PET-MAD-S 1.6 (machine-learned potential) predicts that B2 AgLu has a VRH shear modulus G of 30.58 GPa, an E$_{VRH}$ of 80.82 GPa, a second-order elastic constant C$_{11}$ of 103.2 GPa, a second-order elastic constant C$_{12}$ of 61.74 GPa, a second-order elastic constant C$_{44}$ of 39.71 GPa and an isotropic Poisson ratio (VRH) of 0.322.

PET-OMat-S (machine-learned potential) predicts that ZrHf$_2$C$_2$N [P3m1] has a VRH shear modulus G of 167.6 GPa, an E$_{VRH}$ of 406.7 GPa, a second-order elastic constant C$_{11}$ of 459.9 GPa, a second-order elastic constant C$_{12}$ of 123.4 GPa, a second-order elastic constant C$_{13}$ of 129.7 GPa and a second-order elastic constant C$_{33}$ of 442.8 GPa.

GFN1-xTB (tight binding) gives Ge3Si7 [I-4m2] a VRH shear modulus G of 42.68 GPa, an E$_{VRH}$ of 109.1 GPa, a second-order elastic constant C$_{11}$ of 145.1 GPa, a second-order elastic constant C$_{12}$ of 39.96 GPa, a second-order elastic constant C$_{13}$ of 60.88 GPa and a second-order elastic constant C$_{33}$ of 121.7 GPa.

SevenNet-l3i5 (machine-learned potential) gives cubic Hf₂CdSrO₆ [Fm3̄m] a VRH shear modulus G of 82.12 GPa, an E$_{VRH}$ of 211.6 GPa, a second-order elastic constant C$_{11}$ of 333.8 GPa, a second-order elastic constant C$_{12}$ of 82.81 GPa, a second-order elastic constant C$_{44}$ of 61.42 GPa and an isotropic Poisson ratio (VRH) of 0.288.

MACE-MPA-0 (machine-learned potential) gives WSeO$_6$ [P4/mmm] a VRH shear modulus G of 94.83 GPa, an E$_{VRH}$ of 228.3 GPa, a second-order elastic constant C$_{11}$ of 428.2 GPa, a second-order elastic constant C$_{12}$ of 22.19 GPa, a second-order elastic constant C$_{13}$ of -17.42 GPa and a second-order elastic constant C$_{33}$ of 339.2 GPa.

MACE-MPA-0 (machine-learned potential) predicts that Co$_3$Fe$_3$Mn$_2$ [Pmm2] has a VRH shear modulus G of 64.76 GPa, an E$_{VRH}$ of 167.6 GPa, an isotropic Poisson ratio (VRH) of 0.294, a longitudinal sound velocity v$_l$ (polycrystalline) of 5.076 km/s, a polycrystalline shear wave velocity of 2.743 km/s and an elastic Debye temperature θ$_D$ of 410.4 K.

PBE+D3(BJ) gives Sr$_3$PBi [Pm$\bar{3}$m] a VRH shear modulus G of 23.78 GPa, an E$_{VRH}$ of 57.49 GPa, a second-order elastic constant C$_{11}$ of 86.65 GPa, a second-order elastic constant C$_{12}$ of 6.00 GPa, a second-order elastic constant C$_{44}$ of 16.46 GPa and an isotropic Poisson ratio (VRH) of 0.209.

optB88-vdW gives Pb$_3$S$_2$Se [P$\bar{3}$m1] a VRH shear modulus G of 30.59 GPa, an E$_{VRH}$ of 77.52 GPa, a second-order elastic constant C$_{11}$ of 94.31 GPa, a second-order elastic constant C$_{12}$ of 29.17 GPa and a second-order elastic constant C$_{13}$ of 43.04 GPa.

GGA-PBE gives rutile TiO$_2$ [P4$_2$/mnm] a VRH shear modulus G of 109.0 GPa, an E$_{VRH}$ of 278.3 GPa, a second-order elastic constant C$_{11}$ of 257.6 GPa, a second-order elastic constant C$_{12}$ of 168.9 GPa and a second-order elastic constant C$_{13}$ of 147.2 GPa. Measurements on it find a shear modulus of 110 GPa (rutile, 298 K), a Young's modulus of 283 GPa (rutile, ceramic), a C11 of 271.4 GPa (rutile, single crystal, 298 K, adiabatic), a C12 of 177.96 GPa (rutile, single crystal, 298 K) and a C13 of 149 GPa (rutile, single crystal, 293 K).

PET-MAD-S 1.6+D3(BJ) (machine-learned potential) predicts that Al3As2P [P3m1] has a VRH shear modulus G of 42.28 GPa, an E$_{VRH}$ of 106.4 GPa, a second-order elastic constant C$_{11}$ of 138.4 GPa, a second-order elastic constant C$_{12}$ of 45.27 GPa, a second-order elastic constant C$_{13}$ of 36.26 GPa and a second-order elastic constant C$_{33}$ of 149.0 GPa.

PET-MAD-S 1.6 (machine-learned potential) predicts that MoW$_2$GeSi$_5$ [I4mm] has a VRH shear modulus G of 168.2 GPa, an E$_{VRH}$ of 390.9 GPa, a second-order elastic constant C$_{11}$ of 354.1 GPa, a second-order elastic constant C$_{12}$ of 110.8 GPa, a second-order elastic constant C$_{13}$ of 89.33 GPa and a second-order elastic constant C$_{33}$ of 454.4 GPa.

MACE-MPA-0 (machine-learned potential) predicts that NiPtRu$_2$ [C2/m] has a VRH shear modulus G of 121.9 GPa, an E$_{VRH}$ of 316.0 GPa, an isotropic Poisson ratio (VRH) of 0.296, a longitudinal sound velocity v$_l$ (polycrystalline) of 5.516 km/s, a polycrystalline shear wave velocity of 2.968 km/s and an elastic Debye temperature θ$_D$ of 412.5 K.

MACE-MPA-0 (machine-learned potential) predicts that SnTaBa$_2$O$_6$ [P4/mmm] has a VRH shear modulus G of 71.52 GPa, an E$_{VRH}$ of 173.1 GPa, a second-order elastic constant C$_{11}$ of 222.8 GPa, a second-order elastic constant C$_{12}$ of 56.97 GPa, a second-order elastic constant C$_{13}$ of 46.64 GPa and a second-order elastic constant C$_{33}$ of 161.2 GPa.

PET-OMat-S (machine-learned potential) gives RuTaN$_2$ [P$\bar{3}$m1] a VRH shear modulus G of 98.66 GPa, an E$_{VRH}$ of 264.8 GPa, a second-order elastic constant C$_{11}$ of 350.0 GPa, a second-order elastic constant C$_{12}$ of 200.6 GPa, a second-order elastic constant C$_{13}$ of 238.8 GPa and a second-order elastic constant C$_{33}$ of 524.4 GPa.

GFN1-xTB (tight binding) predicts that In$_3$PAs$_2$ [I$\bar{4}$m2] has a VRH shear modulus G of 16.87 GPa, an E$_{VRH}$ of 46.08 GPa, a second-order elastic constant C$_{11}$ of 84.44 GPa, a second-order elastic constant C$_{12}$ of 37.60 GPa, a second-order elastic constant C$_{13}$ of 49.69 GPa and a second-order elastic constant C$_{33}$ of 72.81 GPa.

GGA-PBE gives CsCl-type RbI (at 1 GPa) a VRH shear modulus G of 8.11 GPa, an E$_{VRH}$ of 20.80 GPa and a H − H(P63/mmc) of -12.44 meV/atom. Experimentally, RbI (Fm-3m) at ambient pressure has a shear modulus of 5 GPa and a Young's modulus of 13 GPa (polycrystal, 298 K).

GGA-PBE predicts that La$_2$Si$_2$O$_7$ [Fd$\bar{3}$m] has a VRH shear modulus G of 91.07 GPa, an E$_{VRH}$ of 235.8 GPa, a second-order elastic constant C$_{11}$ of 297.8 GPa, a second-order elastic constant C$_{12}$ of 137.8 GPa and a second-order elastic constant C$_{44}$ of 99.31 GPa.

PET-OMat-S (machine-learned potential) predicts that CuCo$_6$ [P$\bar{3}$m1] has a VRH shear modulus G of 83.11 GPa, an E$_{VRH}$ of 213.5 GPa, a second-order elastic constant C$_{11}$ of 292.8 GPa, a second-order elastic constant C$_{12}$ of 123.3 GPa, a second-order elastic constant C$_{13}$ of 83.09 GPa and a second-order elastic constant C$_{33}$ of 319.9 GPa.

SevenNet-l3i5 (machine-learned potential) gives ordered GaP$_{0.25}$As$_{0.25}$Sb$_{0.5}$ [Pm] a VRH shear modulus G of 26.13 GPa, an E$_{VRH}$ of 67.05 GPa, an isotropic Poisson ratio (VRH) of 0.283, a Vickers hardness (empirical model) of 3.946 GPa, a longitudinal sound velocity v$_l$ (polycrystalline) of 4.112 km/s and a polycrystalline shear wave velocity of 2.263 km/s.

MACE-MPA-0+D3(BJ) (machine-learned potential) gives ordered GeS$_{1.5}$Se$_{0.5}$ [P3m1] (remark: doubtful: the cell is unstable against strain in DFT) a VRH shear modulus G of 18.35 GPa, an E$_{VRH}$ of 47.74 GPa, a second-order elastic constant C$_{11}$ of 135.7 GPa, a second-order elastic constant C$_{12}$ of 56.41 GPa, a second-order elastic constant C$_{13}$ of 10.71 GPa and a second-order elastic constant C$_{33}$ of 33.52 GPa.

DFT-LDA gives Co4HfAl3 [Im-3m] (remark: doubtful) a VRH shear modulus G of 86.68 GPa, an E$_{VRH}$ of 227.4 GPa, a second-order elastic constant C$_{11}$ of 273.9 GPa, a second-order elastic constant C$_{12}$ of 165.5 GPa and a second-order elastic constant C$_{44}$ of 118.8 GPa.

GFN1-xTB (tight binding) predicts that R8 Si has a VRH shear modulus G of 43.87 GPa, an E$_{VRH}$ of 109.4 GPa, an E − E(diamond structure) of 177.8 meV/atom, an isotropic Poisson ratio (VRH) of 0.247, a Vickers hardness (empirical model) of 6.624 GPa and a longitudinal sound velocity v$_l$ (polycrystalline) of 7.466 km/s. In experiments on Si (Fd-3m), the shear modulus is 68.1 GPa (Voigt average of single-crystal constants), the Young's modulus is 165 GPa (single crystal, whisker), the microindentation hardness is 1150 kgf/mm² and the longitudinal speed of sound is 9.05 km/s. In experiments on Si (diamond cubic, Fd-3m), the Poisson's ratio is 0.28 (300 K, (100) orientation).

MACE-MPA-0 (machine-learned potential) predicts that ZnSiO$_3$ [C2/m] has a VRH shear modulus G of 53.56 GPa, an E$_{VRH}$ of 145.0 GPa, an isotropic Poisson ratio (VRH) of 0.354, a longitudinal sound velocity v$_l$ (polycrystalline) of 7.062 km/s, a polycrystalline shear wave velocity of 3.358 km/s and an elastic Debye temperature θ$_D$ of 523.9 K.

MACE-MPA-0 (machine-learned potential) predicts that IrPtSi [F$\bar{4}$3m] has a VRH shear modulus G of 85.75 GPa, an E$_{VRH}$ of 229.1 GPa, a second-order elastic constant C$_{11}$ of 395.2 GPa, a second-order elastic constant C$_{12}$ of 151.6 GPa, a second-order elastic constant C$_{44}$ of 67.57 GPa and an isotropic Poisson ratio (VRH) of 0.336.

MACE-MPA-0 (machine-learned potential) predicts that GaAl2BAs4 [Pmm2] has a VRH shear modulus G of 34.28 GPa, an E$_{VRH}$ of 89.34 GPa, an isotropic Poisson ratio (VRH) of 0.303, a Vickers hardness (empirical model) of 5.176 GPa, a longitudinal sound velocity v$_l$ (polycrystalline) of 5.325 km/s and a polycrystalline shear wave velocity of 2.830 km/s.

PET-MAD-S 1.6 (machine-learned potential) gives Rb2PbCdF6 [P4/mmm] a VRH shear modulus G of 17.93 GPa, an E$_{VRH}$ of 48.05 GPa, a second-order elastic constant C$_{11}$ of 107.6 GPa, a second-order elastic constant C$_{12}$ of 19.95 GPa, a second-order elastic constant C$_{13}$ of 22.23 GPa and a second-order elastic constant C$_{33}$ of 105.5 GPa.

PET-OMat-S (machine-learned potential) gives ordered Cd$_{0.5}$Hg$_{0.5}$Se [P$\bar{4}$m2] a VRH shear modulus G of 14.48 GPa, an E$_{VRH}$ of 39.01 GPa, a second-order elastic constant C$_{11}$ of 66.68 GPa, a second-order elastic constant C$_{12}$ of 23.84 GPa, a second-order elastic constant C$_{13}$ of 37.10 GPa and a second-order elastic constant C$_{33}$ of 53.19 GPa.

PET-MAD-S 1.6 (machine-learned potential) gives Sc2InAl3N6 [Amm2] a VRH shear modulus G of 157.8 GPa, an E$_{VRH}$ of 380.4 GPa, an isotropic Poisson ratio (VRH) of 0.206, a longitudinal sound velocity v$_l$ (polycrystalline) of 9.174 km/s, a polycrystalline shear wave velocity of 5.585 km/s and an elastic Debye temperature θ$_D$ of 849.3 K.

EAM (force field) gives NiAg [R-3m] a VRH shear modulus G of 37.02 GPa, an E$_{VRH}$ of 101.2 GPa, a second-order elastic constant C$_{11}$ of 189.7 GPa, a second-order elastic constant C$_{12}$ of 100.7 GPa, a second-order elastic constant C$_{13}$ of 90.67 GPa and a second-order elastic constant C$_{33}$ of 200.2 GPa.

GGA-PBE gives ordered Cd$_{0.5}$Zn$_{0.5}$Te [I$\bar{4}$2d] a VRH shear modulus G of 17.35 GPa, an E$_{VRH}$ of 45.42 GPa, a second-order elastic constant C$_{11}$ of 54.85 GPa, a second-order elastic constant C$_{12}$ of 32.53 GPa and a second-order elastic constant C$_{13}$ of 32.17 GPa.

PET-OMAD-S (machine-learned potential) gives Al$_6$PAs$_5$ [P3m1] a VRH shear modulus G of 37.13 GPa, an E$_{VRH}$ of 94.62 GPa, a second-order elastic constant C$_{11}$ of 126.9 GPa, a second-order elastic constant C$_{12}$ of 45.42 GPa, a second-order elastic constant C$_{13}$ of 36.95 GPa and a second-order elastic constant C$_{33}$ of 135.8 GPa.

MACE-MPA-0 (machine-learned potential) predicts that AlScO$_3$ [R3c] has a VRH shear modulus G of 102.8 GPa, an E$_{VRH}$ of 259.0 GPa, a second-order elastic constant C$_{11}$ of 367.7 GPa, a second-order elastic constant C$_{12}$ of 159.9 GPa, a second-order elastic constant C$_{13}$ of 91.54 GPa and a second-order elastic constant C$_{33}$ of 249.1 GPa. In the lab, AlScO3 (perovskite, Pnma) shows a shear modulus of 140 GPa (isotropic aggregate).